SnGe2Se3 [P3m1], (11-20) face, 6.0 Å thick film
functional: DFT (PBEsol)
surface energy: 0.44 J/m²